{"compound": "α-Al2O3", "space_group": "R-3c", "system": "Hg incorporated on the Al sublattice (Hg_Al), total magnetic moment 2 μB for q = +1 and 1 μB for q = 0", "method": "HISS", "remark": "such values missed their lab check", "vertical emission energy for radiative capture of an electron by the defect in charge state +1 [eV]": 6.29, "vertical photoionization energy for electron emission from charge state 0 [eV]": 8.52, "vertical emission energy for radiative capture of a hole by the defect in charge state 0 [eV]": 0.92, "vertical absorption energy for exciting a valence band electron to the defect at charge +1 [eV]": 3.16}
{"compound": "periclase (MgO)", "system": "Sn incorporated on the Mg sublattice (Sn_Mg), total magnetic moment 1 μB for q = +1 and 0 μB for q = 0", "method": "DD-r²SCAN", "remark": "one charge is never the lowest (negative U); such values missed their lab check", "vertical emission energy for radiative capture of an electron by the defect in charge state +1 [eV]": 1.50, "vertical photoionization energy for electron emission from charge state 0 [eV]": 4.48, "vertical emission energy for radiative capture of a hole by the defect in charge state 0 [eV]": 4.14, "vertical absorption energy for exciting a valence band electron to the defect at charge +1 [eV]": 7.12}
{"compound": "hexagonal La2O3", "system": "C incorporated on the O sublattice (C_O), spin state with total moment 0 μB for defect charge +4 and 1 μB for defect charge +3, metastable form of the defect at charge +4", "method": "HISS", "remark": "one charge is never the lowest (negative U); such values missed their lab check", "vertical emission energy for radiative capture of an electron by the defect in charge state +4 [eV]": 1.33, "vertical photoionization energy for electron emission from charge state +3 [eV]": 4.12}
{"compound": "m-HfO2", "system": "H–Sn complex (H_i–Sn_Hf), spin state with total moment 1 μB for defect charge 0 and 0 μB for defect charge -1, metastable form of the defect at charge -1", "method": "HISS", "remark": "one charge is never the lowest (negative U); the host also self-traps holes; such values missed their lab check", "vertical emission energy for radiative capture of a hole by the defect in charge state -1 [eV]": 3.41, "vertical absorption energy for exciting a valence band electron to the defect at charge 0 [eV]": 6.01}
{"compound": "4H-SiC", "space_group": "P6_3mc", "system": "H–Mg complex (H_i–Mg_Si), Si(k) site, total magnetization 1 μ_B (q = 0) and 0 μ_B (q = -1)", "method": "hybrid DFT (HSE06)", "remark": "such energies were too low in their lab check", "vertical emission energy for radiative capture of an electron by the defect in charge state 0 [eV]": 2.13, "vertical photoionization energy for electron emission from charge state -1 [eV]": 2.78, "vertical emission energy for radiative capture of a hole by the defect in charge state -1 [eV]": 0.36, "vertical absorption energy for exciting a valence band electron to the defect at charge 0 [eV]": 1.01}
{"compound": "bixbyite Y2O3", "system": "Sn incorporated on the Y sublattice (Sn_Y), on Y bonded to 6 O at 2.28 Å on average, magnetization 0 μB per cell at charge +1 and 1 μB per cell at charge 0", "method": "hybrid DFT (HSE06)", "remark": "one charge is never the lowest (negative U); the host also self-traps holes; such energies were too low in their lab check", "vertical emission energy for radiative capture of a hole by the defect in charge state 0 [eV]": 2.90}
{"compound": "zinc-blende BN", "system": "vanadium incorporated on the B sublattice, total magnetic moment 2 μB for q = 0 and 3 μB for q = -1", "method": "HISS", "remark": "such values missed their lab check", "vertical emission energy for radiative capture of an electron by the defect in charge state 0 [eV]": 0.18, "vertical photoionization energy for electron emission from charge state -1 [eV]": 1.31, "vertical emission energy for radiative capture of a hole by the defect in charge state -1 [eV]": 5.34, "vertical absorption energy for exciting a valence band electron to the defect at charge 0 [eV]": 6.47}
{"compound": "cubic Sc2O3", "space_group": "Ia-3", "system": "vacancy of Sc, on the Sc site with 6 O neighbours at a mean 2.12 Å, net spin 1 μB at charge +2 and 0 μB at charge +1", "method": "DFT (r2SCAN)", "remark": "the same atoms are lower as another defect; the spin is unsure; may be a broken-symmetry spin state; such energies were too low in their lab check", "vertical emission energy for radiative capture of an electron by the defect in charge state +2 [eV]": 3.60, "vertical absorption energy for exciting a valence band electron to the defect at charge +2 [eV]": 0.84}
{"compound": "rhombohedral LaAlO3", "space_group": "R-3c", "system": "Mg incorporated on the Al sublattice (Mg_Al), total magnetic moment 2 μB for q = +1 and 1 μB for q = 0", "method": "HISS", "remark": "such values missed their lab check", "vertical emission energy for radiative capture of an electron by the defect in charge state +1 [eV]": 4.01, "vertical absorption energy for exciting a valence band electron to the defect at charge +1 [eV]": 2.15}
{"compound": "anatase TiO2", "system": "N incorporated on the O sublattice (N_O), spin state with total moment 1 μB for defect charge +2 and 0 μB for defect charge +1, metastable form of the defect at charge +1", "method": "hybrid DFT (HSE06)", "remark": "one charge is never the lowest (negative U); it has rearranged away from the named sites; a lower electronic state was found; the host also self-traps holes; such energies were too low in their lab check", "vertical emission energy for radiative capture of a hole by the defect in charge state +1 [eV]": 1.51}
{"compound": "zinc-blende GaAs", "space_group": "F-43m", "system": "interstitial Mo, net spin 1 μB at charge +1 and 0 μB at charge 0", "method": "hybrid DFT (HSE06)", "remark": "such energies were too low in their lab check", "vertical emission energy for radiative capture of an electron by the defect in charge state +1 [eV]": 0.33, "vertical photoionization energy for electron emission from charge state 0 [eV]": 0.66, "vertical emission energy for radiative capture of a hole by the defect in charge state 0 [eV]": 0.69, "vertical absorption energy for exciting a valence band electron to the defect at charge +1 [eV]": 1.02}
{"compound": "c-In2O3", "system": "Cd incorporated on the In sublattice (Cd_In), on In bonded to 6 O at 2.19 Å on average, magnetization 1 μB per cell at charge 0 and 0 μB per cell at charge -1", "method": "HISS", "remark": "the host also self-traps holes; such values missed their lab check", "vertical emission energy for radiative capture of a hole by the defect in charge state -1 [eV]": 0.40, "vertical absorption energy for exciting a valence band electron to the defect at charge 0 [eV]": 1.79}
{"compound": "β-Ga2O3", "space_group": "C2/m", "system": "Sr incorporated on the Ga sublattice (Sr_Ga), Ga sublattice position coordinated by 6 O atoms, mean separation 2.00 Å, total spin magnetization 2 μB (charge state +1), 1 μB (charge state 0), metastable state of the 0 defect", "method": "HISS", "remark": "the same atoms are lower as another defect; such values missed their lab check", "vertical emission energy for radiative capture of an electron by the defect in charge state +1 [eV]": 2.73}
{"compound": "quartz (SiO2)", "space_group": "P3_221", "system": "Li–Mg complex (Li_i–Mg_Si), total magnetic moment 1 μB for q = 0 and 0 μB for q = -1", "method": "DFT (r2SCAN)", "remark": "such energies were too low in their lab check", "vertical emission energy for radiative capture of an electron by the defect in charge state 0 [eV]": 4.52, "vertical photoionization energy for electron emission from charge state -1 [eV]": 5.94, "vertical emission energy for radiative capture of a hole by the defect in charge state -1 [eV]": 0.66, "vertical absorption energy for exciting a valence band electron to the defect at charge 0 [eV]": 2.08}
{"compound": "c-Si", "system": "O–In complex (O_i–In_Si), total magnetic moment 1 μB for q = 0 and 0 μB for q = -1", "method": "HISS", "remark": "the pair isn't bound at some charges; such values missed their lab check", "vertical emission energy for radiative capture of an electron by the defect in charge state 0 [eV]": 0.52, "vertical photoionization energy for electron emission from charge state -1 [eV]": 1.27, "vertical emission energy for radiative capture of a hole by the defect in charge state -1 [eV]": 0.15, "vertical absorption energy for exciting a valence band electron to the defect at charge 0 [eV]": 0.90}
{"compound": "wurtzite AlN", "system": "As incorporated on the Al sublattice (As_Al), total magnetic moment 1 μB for q = +1 and 0 μB for q = 0", "method": "HISS", "remark": "one charge is never the lowest (negative U); such values missed their lab check", "vertical emission energy for radiative capture of an electron by the defect in charge state +1 [eV]": 1.66, "vertical photoionization energy for electron emission from charge state 0 [eV]": 4.80, "vertical emission energy for radiative capture of a hole by the defect in charge state 0 [eV]": 1.82, "vertical absorption energy for exciting a valence band electron to the defect at charge +1 [eV]": 4.95}
{"compound": "α-BeO", "system": "Be vacancy (V_Be), total magnetic moment 3 μB for q = +1 and 2 μB for q = 0", "method": "hybrid DFT (HSE06)", "remark": "such energies were too low in their lab check", "vertical emission energy for radiative capture of an electron by the defect in charge state +1 [eV]": 7.39, "vertical photoionization energy for electron emission from charge state 0 [eV]": 9.32, "vertical emission energy for radiative capture of a hole by the defect in charge state 0 [eV]": 0.25, "vertical absorption energy for exciting a valence band electron to the defect at charge +1 [eV]": 2.17}
{"compound": "β-Si3N4", "system": "C–B complex (C_Si–B_Si), spin state with total moment 2 μB for defect charge +1 and 1 μB for defect charge 0, metastable form of the defect at charge +1", "method": "hybrid DFT (HSE06)", "remark": "such energies were too low in their lab check", "vertical emission energy for radiative capture of an electron by the defect in charge state +1 [eV]": 4.43, "vertical absorption energy for exciting a valence band electron to the defect at charge +1 [eV]": 1.34}
{"compound": "ordered Hf0.5Zr0.5O2", "space_group": "Pc", "system": "Y incorporated on the Zr sublattice (Y_Zr), total magnetic moment 2 μB for q = +1 and 1 μB for q = 0", "method": "hybrid DFT (HSE06)", "remark": "the same atoms are lower as another defect; such energies were too low in their lab check", "vertical emission energy for radiative capture of an electron by the defect in charge state +1 [eV]": 3.95}
{"compound": "HfSiO4", "space_group": "I41/amd", "system": "Ni on Hf's site, net spin 2 μB at charge 0 and 3 μB at charge -1", "method": "DFT (r2SCAN)", "remark": "one charge would lose its carrier to a band; such energies were too low in their lab check", "vertical emission energy for radiative capture of an electron by the defect in charge state 0 [eV]": 1.26, "vertical absorption energy for exciting a valence band electron to the defect at charge 0 [eV]": 4.73}
{"compound": "tetragonal SrTiO3", "space_group": "I4/mcm", "system": "Co incorporated on the Ti sublattice (Co_Ti), total magnetic moment 2 μB for q = +1 and 1 μB for q = 0", "method": "hybrid DFT (HSE06)", "remark": "the same atoms are lower as another defect; the spin is unsure; depends on the cell's size; may include a distortion of the host itself; such energies were too low in their lab check", "vertical emission energy for radiative capture of an electron by the defect in charge state +1 [eV]": 2.06, "vertical absorption energy for exciting a valence band electron to the defect at charge +1 [eV]": 1.30}
{"compound": "InGaZnO4", "space_group": "P2/m", "system": "O–O complex (O_i–O_i), ordered cation arrangement, net magnetization 1 μB (q = +1), 0 μB (q = 0)", "method": "hybrid DFT (HSE06)", "remark": "one charge is never the lowest (negative U); the pair isn't bound at some charges; such energies were too low in their lab check", "vertical emission energy for radiative capture of an electron by the defect in charge state +1 [eV]": 0.52, "vertical absorption energy for exciting a valence band electron to the defect at charge +1 [eV]": 2.50}
{"compound": "wurtzite GaN", "system": "vacancy–S complex (V_N–S_N), total magnetic moment 0 μB for q = +2 and 1 μB for q = +1", "method": "HISS", "remark": "the pair isn't bound at some charges; such values missed their lab check", "vertical emission energy for radiative capture of an electron by the defect in charge state +2 [eV]": 0.37, "vertical photoionization energy for electron emission from charge state +1 [eV]": 2.03, "vertical emission energy for radiative capture of a hole by the defect in charge state +1 [eV]": 2.03, "vertical absorption energy for exciting a valence band electron to the defect at charge +2 [eV]": 3.69}
{"compound": "diamond-cubic Ge", "space_group": "Fd-3m", "system": "vacancy of Ge next to a vacancy of Ge, net spin 1 μB at charge -1 and 2 μB at charge -2", "method": "HISS", "remark": "the spin is unsure; such values missed their lab check", "vertical emission energy for radiative capture of an electron by the defect in charge state -1 [eV]": 0.43, "vertical photoionization energy for electron emission from charge state -2 [eV]": 0.64, "vertical emission energy for radiative capture of a hole by the defect in charge state -2 [eV]": 0.42, "vertical absorption energy for exciting a valence band electron to the defect at charge -1 [eV]": 0.63}